At the HSE level, Y3Co2Zn (P4/mmm) shows a DOS within ~0.2 eV of E_F of 0.483 states/eV per atom, an electron spin polarization in an energy window around E_F of 16.11 % and a highest spin magnetic moment among all atomic sites of 1.676 μ_B. At the r²SCAN level, BaYZn2Ge2 (P-3m1) shows a DOS within ~0.2 eV of E_F of 0.555 states/eV per atom, an unscreened plasma energy averaged over polarisation directions of 3.122 eV, an in-plane Drude plasma frequency of 3.606 eV, a c-axis Drude plasma frequency of 1.800 eV, a (ρλ)_avg over directions of 20.73 10⁻¹⁶ Ω m² and a product of resistivity and electron mean free path in the ab plane of 16.43 10⁻¹⁶ Ω m². According to OFR2, CaPt3P (P4mm) has a DOS within ~0.2 eV of E_F of 0.477 states/eV per atom. At the rVV10 level, ordered HfS1.5Te0.5 (P3m1) shows a DOS within ~0.2 eV of E_F of 0.254 states/eV per atom, a G_H of 21.95 GPa, a modulus of elasticity (Hill average) of 54.66 GPa, an elastic stiffness c11 of 111.1 GPa, an elastic stiffness c12 of 22.93 GPa and an elastic stiffness c13 of 11.92 GPa. According to HSE, MgPt6Ga (P4/mmm) has a DOS within ~0.2 eV of E_F of 0.535 states/eV per atom. According to r²SCAN+SOC, ordered Mg0.5Zn0.5Cu (P4/mmm) has a DOS within ~0.2 eV of E_F of 0.252 states/eV per atom. At the MS2 level, ZrO (zirconium(II) oxide) (P-62m) (on the lattice of TiO) shows a DOS within ~0.2 eV of E_F of 0.043 states/eV per atom. At the LDA level, Sc2PdAg (Fm-3m) shows a DOS within ~0.2 eV of E_F of 0.801 states/eV per atom and an average Fermi velocity of 4.666 10⁵ m/s. According to SCAN, trigonal barium silicide has a DOS within ~0.2 eV of E_F of 0.275 states/eV per atom and an average Fermi velocity of 5.741 10⁵ m/s. According to HSE, HfVS2Se2 (C2/m) has a DOS within ~0.2 eV of E_F of 0.192 states/eV per atom, an electron spin polarization in an energy window around E_F of 54.97 % and a highest spin magnetic moment among all atomic sites of 1.561 μ_B. According to GGA-PBEsol, Ca2HfVSb4 (P2/m) has a DOS within ~0.2 eV of E_F of 0.575 states/eV per atom, an electron spin polarization in an energy window around E_F of 60.38 %, a G_H of 26.74 GPa, a modulus of elasticity (Hill average) of 69.71 GPa, a highest spin magnetic moment among all atomic sites of 1.725 μ_B and a Poisson's ratio (Voigt–Reuss–Hill average) of 0.304. According to LDA, Ti5CuAl4 (P4/mmm) has a DOS within ~0.2 eV of E_F of 0.867 states/eV per atom.